DFT results

At the r2SCAN+rVV10 level, tetragonal Nb$_{21}$S$_{8}$(100)/orthorhombic YBO$_{3}$(100) shows a minimum distance across the interface d$_{min}$ of 2.11 Å and an interface dipole of 1.25 eV.

According to r2SCAN+rVV10, fcc Cu(110)/pyrochlore La$_{2}$Zr$_{2}$O$_{7}$(110) has a minimum distance across the interface d$_{min}$ of 1.91 Å and an interface dipole of 1.59 eV.